Computed values

According to r2SCAN, Cs2ThBr6 in P-3m1 has a cell volume per atom of 39.6 A^3/atom.

At the r2SCAN level, BiYOS2 in #46 shows a cell volume per atom of 20.7 A^3/atom.

At the r²SCAN+rVV10 level, Pb2In2KCs in #99 (shear strain of +3.38% between the [100] and [001] directions) shows a strain energy of 0.634 meV atom⁻¹ and a shearing stress of 0.166 GPa.

According to LDA, TiCuIn in P63mc (on the lattice of HfCuIn) has a calculated band gap Eg of 0.00 eV.

At the PBEsol level, Al2W3MoTi6 in #107 shows a density of states within about 0.4 eV of the Fermi energy of 0.994 states/eV per atom, a G_Hill of 62.42 GPa, an E_VRH of 165.9 GPa, an ω_max(Γ) of the simulation cell of 339.9 cm⁻¹, an excess enthalpy over a mechanical mixture of P4/mmm Ti3Mo2Al and P4/mmm Ti3W2Al of 0.465 meV atom⁻¹ and a polycrystalline Poisson's ratio ν (Hill average) of 0.329.

According to PBEsol, NiGe2 in #225 (remark: doubtful) has a density of states within about 0.4 eV of the Fermi energy of 0.338 states/eV per atom.

According to r²SCAN+rVV10, TiS in #194 ((10-10) biaxial strain, ε = -2.4%) has an average electron speed at the Fermi level of 2.981 10⁵ m/s, a strain energy of 14.47 meV atom⁻¹ and a mean in-plane normal stress in the tension-positive convention of -6.842 GPa.

At the r2SCAN level, HgNaSbO4 in #82 shows a calculated Eg (direct) of 1.684 eV.